Relaxed structures from a DFT study of MoO2Cl2 adsorbed on Si-terminated Mo3Si(110) precovered with 7.4 Cl per nm²

They can include metastable forms and reference structures, such as a clean host or a free molecule. Learned potentials proposed many of the starting structures, and made any amorphous part.

A slab (Cl12Mo49O2Si24), relaxed in rev-vdW-DF2 with the first 32 atoms held:
87
Lattice="11.9807 0 0 -3.9936 11.2955 0 0 0 27.5" pbc="T T F"
Si 5.99 0 6
Si 9.984 1.412 6
Si 1.997 2.824 6
Si 5.99 4.236 6
Si -1.997 5.648 6
Si 1.997 7.06 6
Si 5.99 8.472 6
Si -1.997 9.884 6
Mo 0.499 0.706 6.865
Mo 3.494 0.706 6.865
Mo -0.499 3.53 6.865
Mo 8.486 3.53 6.865
Mo 4.493 6.354 6.865
Mo 7.488 6.354 6.865
Mo 0.499 9.178 6.865
Mo 3.494 9.178 6.865
Mo 7.987 0.706 7.729
Mo 5.99 2.118 7.729
Mo 3.994 3.53 7.729
Mo 1.997 4.942 7.729
Mo 0 6.354 7.729
Mo -1.997 7.766 7.729
Mo 7.987 9.178 7.729
Mo 5.99 10.589 7.729
Mo 1.498 2.118 8.594
Mo 10.483 2.118 8.594
Mo 6.489 4.942 8.594
Mo 9.485 4.942 8.594
Mo 2.496 7.766 8.594
Mo 5.491 7.766 8.594
Mo -1.498 10.589 8.594
Mo 1.498 10.589 8.594
Si 4.035 1.416 9.413
Si 7.957 2.834 9.403
Si 0.021 4.27 9.402
Si 7.995 7.084 9.398
Si 7.978 11.272 9.395
Si 3.997 5.675 9.461
Si -0.012 8.465 9.466
Si 4.006 9.882 9.462
Mo 9.422 0.652 10.34
Mo 6.577 0.764 10.348
Mo 2.567 3.594 10.275
Mo 5.428 3.45 10.419
Mo 1.433 6.331 10.435
Mo -1.445 6.436 10.367
Mo -2.524 9.123 10.389
Mo 6.522 9.264 10.396
Mo -0.015 2.103 11.035
Mo 1.997 0.737 11.06
Mo 9.996 3.521 11.07
Mo 8.033 4.967 11.079
Mo 6.021 6.34 11.088
Mo 2.004 9.203 11.088
Mo -0.014 10.6 11.147
Mo 3.991 7.799 11.181
Mo 7.69 2.317 12.037
Mo 0.36 4.73 12.014
Mo 8.43 7.59 12.04
Mo 7.581 10.812 12.048
Mo 3.588 5.053 12.067
Mo 4.299 1.882 12.172
Mo 4.573 10.6 12.238
Mo -0.586 7.946 12.263
Si 1.951 2.797 12.632
Si 1.962 11.279 12.636
Si 6.057 8.371 12.724
Si 10.031 1.567 12.805
Si 6.187 4.266 12.763
Si 10.013 5.451 12.799
Si 1.98 7.21 12.806
Si -1.977 10.205 12.839
O 4.876 4.656 13.745
O 2.767 6.063 13.763
Mo 4.751 6.682 13.855
Cl -2.381 8.078 14.114
Cl 6.388 10.111 14.177
Cl 7.327 3.095 14.365
Cl 1.071 3.746 14.361
Cl 3.049 10.961 14.436
Cl 4.326 1.898 14.52
Cl 0.779 8.063 14.453
Cl -2.1 11.039 14.783
Cl 10.398 1.816 14.862
Cl 9.928 5.136 14.866
Cl 6.763 6.473 15.106
Cl 4.033 8.113 15.52

A slab (Cl12Mo49O2Si24), relaxed in rev-vdW-DF2 with the first 32 atoms held:
87
Lattice="11.9807 0 0 -3.9936 11.2955 0 0 0 27.5" pbc="T T F"
Si 5.99 0 6
Si 9.984 1.412 6
Si 1.997 2.824 6
Si 5.99 4.236 6
Si -1.997 5.648 6
Si 1.997 7.06 6
Si 5.99 8.472 6
Si -1.997 9.884 6
Mo 0.499 0.706 6.865
Mo 3.494 0.706 6.865
Mo -0.499 3.53 6.865
Mo 8.486 3.53 6.865
Mo 4.493 6.354 6.865
Mo 7.488 6.354 6.865
Mo 0.499 9.178 6.865
Mo 3.494 9.178 6.865
Mo 7.987 0.706 7.729
Mo 5.99 2.118 7.729
Mo 3.994 3.53 7.729
Mo 1.997 4.942 7.729
Mo 0 6.354 7.729
Mo -1.997 7.766 7.729
Mo 7.987 9.178 7.729
Mo 5.99 10.589 7.729
Mo 1.498 2.118 8.594
Mo 10.483 2.118 8.594
Mo 6.489 4.942 8.594
Mo 9.485 4.942 8.594
Mo 2.496 7.766 8.594
Mo 5.491 7.766 8.594
Mo -1.498 10.589 8.594
Mo 1.498 10.589 8.594
Si 4.009 1.431 9.424
Si 0.03 4.257 9.393
Si 7.992 7.088 9.425
Si -0.004 8.447 9.432
Si 4.001 9.903 9.393
Si 7.983 11.289 9.394
Si 7.972 2.812 9.477
Si 4.02 5.652 9.462
Mo 2.593 3.596 10.323
Mo -1.47 6.413 10.315
Mo -2.533 9.12 10.337
Mo 6.549 9.29 10.346
Mo 9.434 0.665 10.394
Mo 6.526 0.765 10.39
Mo 1.471 6.3 10.393
Mo 5.473 3.443 10.474
Mo 0.018 2.12 11.034
Mo 1.982 0.679 11.118
Mo 10.003 3.571 11.105
Mo 8.027 4.953 11.098
Mo 6.034 6.397 11.079
Mo 4.016 7.826 11.102
Mo 1.986 9.203 11.083
Mo -0.046 10.577 11.098
Mo 0.351 4.77 11.991
Mo 4.313 10.476 12.028
Mo 3.632 5.165 12.093
Mo 8.44 7.599 12.08
Mo -0.494 7.886 12.055
Mo 7.623 10.797 12.11
Mo 4.288 1.896 12.171
Mo 7.683 2.072 12.226
Si 1.929 2.798 12.627
Si 6.083 8.676 12.689
Si 10.272 1.696 12.833
Si 6.185 4.296 12.774
Si -1.972 5.667 12.845
Si 1.907 7.275 12.786
Si -1.97 9.859 12.848
Si 1.747 11.13 12.826
O 2.869 6.295 13.745
Mo 4.846 6.931 13.728
O 4.981 4.921 13.778
Cl 8.308 0.429 14.068
Cl 1.22 3.971 14.304
Cl 7.316 3.382 14.407
Cl 7.306 7.046 14.445
Cl 0.437 7.723 14.418
Cl 7.116 10.252 14.406
Cl 4.141 2.169 14.496
Cl 10.692 2.132 14.835
Cl 10.006 5.41 14.928
Cl -1.708 10.327 14.868
Cl 1.638 10.661 14.851
Cl 4.285 8.339 15.461

A slab (Cl12Mo49O2Si24), relaxed in rev-vdW-DF2 with the first 32 atoms held:
87
Lattice="11.9807 0 0 -3.9936 11.2955 0 0 0 27.5" pbc="T T F"
Si 5.99 0 6
Si 9.984 1.412 6
Si 1.997 2.824 6
Si 5.99 4.236 6
Si -1.997 5.648 6
Si 1.997 7.06 6
Si 5.99 8.472 6
Si -1.997 9.884 6
Mo 0.499 0.706 6.865
Mo 3.494 0.706 6.865
Mo -0.499 3.53 6.865
Mo 8.486 3.53 6.865
Mo 4.493 6.354 6.865
Mo 7.488 6.354 6.865
Mo 0.499 9.178 6.865
Mo 3.494 9.178 6.865
Mo 7.987 0.706 7.729
Mo 5.99 2.118 7.729
Mo 3.994 3.53 7.729
Mo 1.997 4.942 7.729
Mo 0 6.354 7.729
Mo -1.997 7.766 7.729
Mo 7.987 9.178 7.729
Mo 5.99 10.589 7.729
Mo 1.498 2.118 8.594
Mo 10.483 2.118 8.594
Mo 6.489 4.942 8.594
Mo 9.485 4.942 8.594
Mo 2.496 7.766 8.594
Mo 5.491 7.766 8.594
Mo -1.498 10.589 8.594
Mo 1.498 10.589 8.594
Si 11.962 0.013 9.415
Si 3.998 1.423 9.408
Si 0.017 4.245 9.413
Si 8.014 7.093 9.435
Si 0.009 8.451 9.406
Si 4.017 9.904 9.428
Si 7.972 2.808 9.454
Si 3.987 5.657 9.458
Mo 2.558 3.601 10.341
Mo -1.437 6.44 10.317
Mo 6.56 9.252 10.328
Mo 9.399 0.684 10.443
Mo 6.533 0.783 10.352
Mo 5.434 3.486 10.382
Mo 1.482 6.235 10.364
Mo -2.551 9.097 10.378
Mo 2.022 0.697 11.091
Mo 0.043 2.155 11.101
Mo 9.99 3.537 11.078
Mo 8.013 4.975 11.053
Mo 6.014 6.379 11.076
Mo 2.014 9.192 11.073
Mo -0.021 10.573 11.072
Mo 4.01 7.795 11.181
Mo 4.441 1.958 12.042
Mo -0.398 7.964 12.006
Mo 7.709 10.795 12.027
Mo 7.443 2.251 12.161
Mo 0.361 4.665 12.169
Mo 8.378 7.612 12.235
Mo 4.269 10.479 12.188
Mo 3.609 5.135 12.283
Si 10.002 5.585 12.618
Si 5.95 8.721 12.646
Si 1.984 7.085 12.664
Si 10.18 1.448 12.755
Si 2.03 2.729 12.766
Si 6.192 4.414 12.753
Si -1.969 9.886 12.836
Si 1.827 11.107 12.785
O 6.879 7.909 13.769
Mo 5.204 6.507 13.927
Cl 5.769 2.546 14.115
O 6.514 5.236 14.247
Cl 9.039 2.538 14.258
Cl 11.37 0.317 14.358
Cl 9.378 6.495 14.446
Cl 0.793 7.699 14.353
Cl 0.16 4.545 14.52
Cl 4.392 10.699 14.504
Cl 2.262 2.059 14.741
Cl 3.521 4.962 14.71
Cl 1.26 10.923 14.792
Cl -1.902 9.888 14.938
Cl 4.394 7.868 15.574

A slab (Cl12Mo49O2Si24), relaxed in rev-vdW-DF2 with the first 32 atoms held:
87
Lattice="11.9807 0 0 -3.9936 11.2955 0 0 0 27.5" pbc="T T F"
Si 5.99 0 6
Si 9.984 1.412 6
Si 1.997 2.824 6
Si 5.99 4.236 6
Si -1.997 5.648 6
Si 1.997 7.06 6
Si 5.99 8.472 6
Si -1.997 9.884 6
Mo 0.499 0.706 6.865
Mo 3.494 0.706 6.865
Mo -0.499 3.53 6.865
Mo 8.486 3.53 6.865
Mo 4.493 6.354 6.865
Mo 7.488 6.354 6.865
Mo 0.499 9.178 6.865
Mo 3.494 9.178 6.865
Mo 7.987 0.706 7.729
Mo 5.99 2.118 7.729
Mo 3.994 3.53 7.729
Mo 1.997 4.942 7.729
Mo 0 6.354 7.729
Mo -1.997 7.766 7.729
Mo 7.987 9.178 7.729
Mo 5.99 10.589 7.729
Mo 1.498 2.118 8.594
Mo 10.483 2.118 8.594
Mo 6.489 4.942 8.594
Mo 9.485 4.942 8.594
Mo 2.496 7.766 8.594
Mo 5.491 7.766 8.594
Mo -1.498 10.589 8.594
Mo 1.498 10.589 8.594
Si 4.024 1.438 9.39
Si 7.971 2.816 9.423
Si 0.013 4.272 9.411
Si 8.003 7.07 9.401
Si 4.008 9.9 9.437
Si 7.971 11.276 9.417
Si 3.999 5.69 9.467
Si 0.004 8.458 9.475
Mo 6.539 0.75 10.335
Mo 2.534 3.644 10.293
Mo 6.522 9.252 10.335
Mo 9.439 0.65 10.366
Mo 5.46 3.48 10.376
Mo -1.44 6.427 10.393
Mo -2.53 9.092 10.364
Mo 1.428 6.317 10.477
Mo 2.009 0.744 10.987
Mo 0.009 2.13 11.079
Mo 9.991 3.51 11.086
Mo 8.019 4.968 11.09
Mo 6.044 6.402 11.112
Mo 2.016 9.238 11.138
Mo 0.015 10.604 11.121
Mo 4.028 7.84 11.152
Mo 4.37 1.928 11.981
Mo 7.629 2.211 12.03
Mo 7.577 10.767 12.015
Mo 0.366 4.667 12.148
Mo 3.665 5.098 12.066
Mo 8.419 7.614 12.075
Mo 4.373 10.516 12.219
Mo -0.573 7.929 12.256
Si 2.005 2.754 12.625
Si -1.974 10.137 12.666
Si 10.075 1.488 12.815
Si 6.233 4.208 12.768
Si 9.927 5.408 12.803
Si 2.044 7.194 12.789
Si 6.08 8.575 12.753
Si 1.909 11.283 12.838
O 4.941 4.669 13.737
O 2.934 6.122 13.751
Mo 4.89 6.727 13.878
Cl -2.305 8.076 14.127
Cl 3.229 2.26 14.336
Cl -3.146 10.982 14.329
Cl 7.19 2.903 14.408
Cl 0.796 7.914 14.417
Cl 0.679 4.538 14.47
Cl 4.511 10.822 14.515
Cl 10.509 1.921 14.809
Cl 9.615 5.132 14.838
Cl 1.383 11.131 14.872
Cl 6.74 6.44 15.258
Cl 4.034 8.067 15.535

A slab (Cl12Mo49O2Si24), relaxed in rev-vdW-DF2 with the first 32 atoms held:
87
Lattice="11.9807 0 0 -3.9936 11.2955 0 0 0 27.5" pbc="T T F"
Si 5.99 0 6
Si 9.984 1.412 6
Si 1.997 2.824 6
Si 5.99 4.236 6
Si -1.997 5.648 6
Si 1.997 7.06 6
Si 5.99 8.472 6
Si -1.997 9.884 6
Mo 0.499 0.706 6.865
Mo 3.494 0.706 6.865
Mo -0.499 3.53 6.865
Mo 8.486 3.53 6.865
Mo 4.493 6.354 6.865
Mo 7.488 6.354 6.865
Mo 0.499 9.178 6.865
Mo 3.494 9.178 6.865
Mo 7.987 0.706 7.729
Mo 5.99 2.118 7.729
Mo 3.994 3.53 7.729
Mo 1.997 4.942 7.729
Mo 0 6.354 7.729
Mo -1.997 7.766 7.729
Mo 7.987 9.178 7.729
Mo 5.99 10.589 7.729
Mo 1.498 2.118 8.594
Mo 10.483 2.118 8.594
Mo 6.489 4.942 8.594
Mo 9.485 4.942 8.594
Mo 2.496 7.766 8.594
Mo 5.491 7.766 8.594
Mo -1.498 10.589 8.594
Mo 1.498 10.589 8.594
Si 11.962 0.013 9.415
Si 3.998 1.423 9.408
Si 0.016 4.246 9.413
Si 8.014 7.093 9.435
Si 0.008 8.451 9.406
Si 4.017 9.904 9.428
Si 7.972 2.808 9.454
Si 3.987 5.657 9.457
Mo 2.558 3.601 10.34
Mo -1.438 6.441 10.317
Mo 6.56 9.252 10.327
Mo 9.398 0.685 10.443
Mo 6.532 0.782 10.351
Mo 5.434 3.486 10.382
Mo 1.482 6.235 10.365
Mo -2.551 9.098 10.378
Mo 2.022 0.698 11.092
Mo 0.044 2.156 11.1
Mo 9.99 3.538 11.079
Mo 8.014 4.974 11.053
Mo 6.014 6.378 11.076
Mo 2.014 9.193 11.073
Mo -0.021 10.574 11.072
Mo 4.01 7.794 11.181
Mo 4.442 1.958 12.042
Mo -0.398 7.965 12.006
Mo 7.709 10.795 12.026
Mo 7.441 2.248 12.163
Mo 0.36 4.665 12.17
Mo 8.378 7.611 12.234
Mo 4.269 10.48 12.19
Mo 3.609 5.134 12.283
Si 10.001 5.586 12.618
Si 5.95 8.72 12.645
Si 1.985 7.085 12.664
Si 10.18 1.448 12.755
Si 2.03 2.73 12.765
Si 6.192 4.413 12.753
Si -1.968 9.888 12.835
Si 1.828 11.108 12.786
O 6.876 7.908 13.769
Mo 5.203 6.505 13.926
Cl 5.766 2.548 14.116
O 6.513 5.234 14.247
Cl 9.036 2.537 14.259
Cl 11.37 0.318 14.357
Cl 9.378 6.499 14.446
Cl 0.798 7.699 14.356
Cl 0.159 4.545 14.521
Cl 4.394 10.698 14.506
Cl 2.264 2.057 14.741
Cl 3.521 4.961 14.711
Cl 1.262 10.922 14.793
Cl -1.9 9.89 14.938
Cl 4.393 7.868 15.573

A slab (Cl12Mo49O2Si24), relaxed in rev-vdW-DF2 with the first 32 atoms held:
87
Lattice="11.9807 0 0 -3.9936 11.2955 0 0 0 27.5" pbc="T T F"
Si 5.99 0 6
Si 9.984 1.412 6
Si 1.997 2.824 6
Si 5.99 4.236 6
Si -1.997 5.648 6
Si 1.997 7.06 6
Si 5.99 8.472 6
Si -1.997 9.884 6
Mo 0.499 0.706 6.865
Mo 3.494 0.706 6.865
Mo -0.499 3.53 6.865
Mo 8.486 3.53 6.865
Mo 4.493 6.354 6.865
Mo 7.488 6.354 6.865
Mo 0.499 9.178 6.865
Mo 3.494 9.178 6.865
Mo 7.987 0.706 7.729
Mo 5.99 2.118 7.729
Mo 3.994 3.53 7.729
Mo 1.997 4.942 7.729
Mo 0 6.354 7.729
Mo -1.997 7.766 7.729
Mo 7.987 9.178 7.729
Mo 5.99 10.589 7.729
Mo 1.498 2.118 8.594
Mo 10.483 2.118 8.594
Mo 6.489 4.942 8.594
Mo 9.485 4.942 8.594
Mo 2.496 7.766 8.594
Mo 5.491 7.766 8.594
Mo -1.498 10.589 8.594
Mo 1.498 10.589 8.594
Si 7.991 2.814 9.416
Si -0.004 4.242 9.427
Si 3.973 5.663 9.431
Si 8.008 7.045 9.43
Si 0.005 8.466 9.427
Si 3.991 9.894 9.419
Si 4.003 1.423 9.452
Si 7.977 11.285 9.453
Mo 9.451 0.626 10.323
Mo 6.523 0.786 10.319
Mo 5.444 3.466 10.331
Mo 2.54 3.614 10.325
Mo -2.541 9.094 10.326
Mo 6.536 9.242 10.333
Mo 1.396 6.262 10.385
Mo -1.395 6.446 10.383
Mo 1.997 0.706 11.075
Mo 9.989 3.535 11.105
Mo 7.95 4.92 11.085
Mo 5.99 6.354 11.13
Mo 4.031 7.789 11.086
Mo 1.994 9.175 11.11
Mo 0.003 2.119 11.16
Mo -0.002 10.588 11.159
Mo 7.567 2.3 12.029
Mo 3.639 5.073 12.02
Mo 8.339 7.632 12.018
Mo 4.414 10.415 12.039
Mo 4.462 2.006 12.121
Mo 7.519 10.7 12.124
Mo 0.294 4.665 12.245
Mo -0.294 8.037 12.242
Si 6.005 0.071 12.711
Si 9.973 1.342 12.715
Si 2.025 2.794 12.673
Si 9.908 5.614 12.651
Si 2.076 7.094 12.653
Si -2.018 9.912 12.671
Si 5.97 4.206 12.855
Si 6.007 8.5 12.855
Cl 8.79 2.237 14.349
Cl 3.026 6.162 14.355
Cl 8.946 6.535 14.355
Cl 3.179 10.526 14.391
Cl 3.113 2.235 14.473
Cl -3.11 10.457 14.463
Cl 0.161 4.578 14.601
Cl -0.172 8.118 14.598
Cl 6.16 4.484 14.939
Cl 5.81 8.171 14.923
O 10.317 0.058 16.135
Mo 5.562 11.236 17.642
O 4.815 9.724 17.699
Cl 7.994 1.557 17.811
Cl 11.106 0.083 19.272

A slab (Cl10Mo48Si24), relaxed in rev-vdW-DF2 with the first 32 atoms held:
82
Lattice="11.9807 0 0 -3.9936 11.2955 0 0 0 27.5" pbc="T T F"
Si 5.99 0 6
Si 9.984 1.412 6
Si 1.997 2.824 6
Si 5.99 4.236 6
Si -1.997 5.648 6
Si 1.997 7.06 6
Si 5.99 8.472 6
Si -1.997 9.884 6
Mo 0.499 0.706 6.865
Mo 3.494 0.706 6.865
Mo -0.499 3.53 6.865
Mo 8.486 3.53 6.865
Mo 4.493 6.354 6.865
Mo 7.488 6.354 6.865
Mo 0.499 9.178 6.865
Mo 3.494 9.178 6.865
Mo 7.987 0.706 7.729
Mo 5.99 2.118 7.729
Mo 3.994 3.53 7.729
Mo 1.997 4.942 7.729
Mo 0 6.354 7.729
Mo -1.997 7.766 7.729
Mo 7.987 9.178 7.729
Mo 5.99 10.589 7.729
Mo 1.498 2.118 8.594
Mo 10.483 2.118 8.594
Mo 6.489 4.942 8.594
Mo 9.485 4.942 8.594
Mo 2.496 7.766 8.594
Mo 5.491 7.766 8.594
Mo -1.498 10.589 8.594
Mo 1.498 10.589 8.594
Si 4.001 1.423 9.431
Si 0.008 4.235 9.407
Si 4.02 5.65 9.446
Si 7.965 7.061 9.438
Si -0.005 8.449 9.431
Si 4.01 9.898 9.407
Si 7.974 11.29 9.408
Si 7.979 2.816 9.468
Mo 2.593 3.612 10.326
Mo 1.445 6.272 10.311
Mo -1.455 6.398 10.313
Mo -2.528 9.104 10.312
Mo 6.545 9.276 10.347
Mo 9.43 0.666 10.392
Mo 6.531 0.795 10.371
Mo 5.466 3.423 10.393
Mo 1.984 0.649 11.115
Mo 0.022 2.116 11.061
Mo 8.005 4.933 11.114
Mo 4.006 7.776 11.15
Mo 2.003 9.204 11.056
Mo -0.019 10.57 11.109
Mo 9.987 3.542 11.153
Mo 5.996 6.353 11.184
Mo 0.392 4.817 12.005
Mo 8.485 7.671 12.015
Mo -0.465 7.851 12.047
Mo 4.345 10.486 12.041
Mo 7.606 10.708 12.117
Mo 4.32 1.897 12.198
Mo 7.634 2.106 12.225
Mo 3.505 5.078 12.179
Si 1.969 2.751 12.584
Si 1.988 7.16 12.634
Si 5.885 4.288 12.705
Si 6.002 8.52 12.666
Si -1.975 5.67 12.811
Si -1.955 9.819 12.83
Si 1.833 11.158 12.795
Si 10.312 1.596 12.887
Cl 8.524 0.621 14.098
Cl 1.905 4.345 14.192
Cl 7.024 3.533 14.378
Cl 0.807 7.53 14.425
Cl 6.945 9.53 14.436
Cl 4.146 1.984 14.562
Cl 11.107 2.172 14.785
Cl 1.892 10.576 14.815
Cl 9.668 5.658 14.898
Cl -1.769 10.305 14.867
